With PBEsol ΔSCF on HSE06 geometries, we obtain for a Si atom (bonded to 1 O at 1.66 Å and 3 Si at 2.34 to 2.46 Å; 2.9 Å from the defect's centre; 2.0 Å into the Si from the interface) at interstitial H (charge 0; spin moment 1 μB; 0.1 Å into the Si from the interface) in a stack of SiO$_{2}$ film on the Si(001) substrate in model 2 (remark: atoms' shifts narrowly missed their lab check; one small model of the interface; the frozen core made Si's shifts 12% too large in test molecules) a ΔE$_{init}$(Si 2p) relative to the mean binding energy inside the defect-free Si of 0.92 eV and a Si 2p XPS shift, screening part (ref. average peak position inside defect-free silicon) of 0.20 eV.
With r2SCAN ΔSCF, we obtain for the $\mathrm{Sn_{Si}}$–$\mathrm{Se_{Si}}$ center in silicon (Si) (charge 0, atom: Si with 3 Si at 2.32 to 2.34 Å and 1 Se at 2.53 Å, 2.5 Å from the defect) (remark: such values missed their lab check; one k-point can split like atoms by about 0.3 eV; the frozen core may make Si's shifts 10 to 20% too large) an initial-state component of the silicon 2p XPS chemical shift, referenced to the defect-free host of 0.44 eV.